Calculated properties

- monoclinic Bi₂Sb₂STe₅ (space group #8), As atom occupying a Te lattice site (As_Te) (site 5 of 5), 1 out of 15: DFT-LDA (remark: doubtful: it includes the strain energy of another functional's geometry) energy of substitution 0.64 eV
- α-Li2IrO3 (space group C2/m), Bi substitutional on Ir, substituted fraction x = 1/6: HSE06 hybrid DFT (remark: doubtful: it includes the strain energy of another functional's geometry) energy of substitution 0.06 eV
- monoclinic RbKAuP (space group #11), Pb atom occupying an Au lattice site (Pb_Au), 1 out of 8: r2SCAN meta-GGA (remark: doubtful) energy of substitution 1.74 eV
- tetragonal MoCo₂Ni (space group #119), Fe atom occupying a Mo lattice site (Fe_Mo), 1 out of 9: PET-OMat-S (machine-learned potential) energy of substitution 0.32 eV